First-principles data

Within PBE, PtAuSnGe7 (space group P1, triclinic) (remark: doubtful) is found to have a DOS near E_F (about ±0.4 eV) of 0.356 states/eV per atom.
bct carbon (space group I4/mmm, tetragonal) was studied in LDA, where its calculated density equals 3.410 g/cm^3, its mean NN distance equals 1.509 Å, its lattice parameter a equals 4.337 Å, its cell length c equals 2.488 Å and its avg. distance from C to its 4 NNs equals 1.537 Å. When C (lonsdaleite (hexagonal diamond), P63/mmc) is measured, the density is 3.51 g/cm³ (calculated density).
Within PBE, the (100) face of cobalt monoboride (space group Pnma, orthorhombic) (film thickness 5.2 Å) is found to have a surface energy per unit area of 2.98 J m⁻².
Within LDA, Cd2ZnS2Se (space group P3m1, trigonal) is found to have a theoretical VBM–CBM gap of 0.78 eV.
Within PBEsol, a neutral Al antisite on the C site in Nb2AlC MAX phase (space group P63/mmc, hexagonal) (32 atoms/cell) is found to have a mean outward relaxation of the nearest neighbours around the defect of 0.184 Å and a maximum host-atom displacement of 0.189 Å.
TiHfCN (space group R3m, rhombohedral) was studied in PET-MAD-S 1.6 (machine-learned potential), where its cell volume per atom equals 11.0 Å³ per atom.
A sheet of Bi2InSbTe6 (space group Pm) (1 layer) was studied in RPBE+D3 (remark: doubtful), where its VBM depth below vacuum equals 5.24 eV.
Within PW91, the (0001) face of hexagonal close-packed technetium (film thickness 8.8 Å) is found to have a DOS near E_F (about ±0.2 eV) of 0.728 states/eV per atom.
Within LDA, a sheet of SnPtS4 (space group P2/m) (1 layer) is found to have a ΔE_f of -0.50 eV atom⁻¹.
Substitutional Ag on the Cd site in CdNiTi2O6 (space group R3, rhombohedral) (1 of 4 replaced) was studied in PW91 (remark: doubtful: it includes the strain energy of another functional's geometry), where its energy of substitution equals 2.69 eV.
Within PBEsol, the (111) face of Cu3Au-type VPt3 (film thickness 6.7 Å) is found to have a work function Φ of 5.36 eV.
Within PBEsol, a neutral Hg vacancy in Hg2SSe (space group P-4m2) (32-atom cell, from the pure elements) is found to have a ΔE_f of 1.88 eV.